Formula  Symmetry  Functional  Result
C16H20B2N2  P-1  r2SCAN+D4  crystallographic density Dx 1.23 g/cc; formation energy ΔEcp relative to the most competing phases 300 meV/atom
MgAgP  #216  DFT (r2SCAN)  crystallographic density Dx 4.84 g/cc; E_coh 2.86 eV per atom; N(EF) 0.006 per eV per atom